crystal	symmetry	theory	magnetic moment [μB per atom]
Heusler MgPd$_2$In	-	GGA-PBE	0.0
KHfIO$_6$	#149	r²SCAN	0.0
Ag$_2$PS$_3$	#12	r2SCANh	0.0
Ba$_2$PbBiO$_6$	#148	r²SCAN	0.0